Simulation summary

[PBEsol] monoclinic Y6CSe3S2 in C2/m, monoclinic, (010)-oriented surface, 17.4 Å film: workfunction = 2.9 eV
[r2SCAN] tetragonal Zr6AuAg intermetallic in I4/mmm, tetragonal, (100)-oriented surface, 4.5 Å film: workfunction = 3.9 eV
[r2SCAN] Fe2HfSi2 in Pbcm, (010) surface, 13.9 Å film (remark: doubtful): workfunction = 4.3 eV
[GAM] zirconium tantalum carbide (ZrTaC2), (010)-oriented film, about 9 Å thick, with Mo for the outermost Ta: workfunction = 3.4 eV